Calculated properties

Within DD-RSH-CAM, a Zr substitutional on Mg in sellaite (MgF2) is found to have a nearest-neighbor Zr-F distance (charge state -2) of 2.22 Å and a displacement of Zr from the lattice site in charge state -2 of 0.41 Å.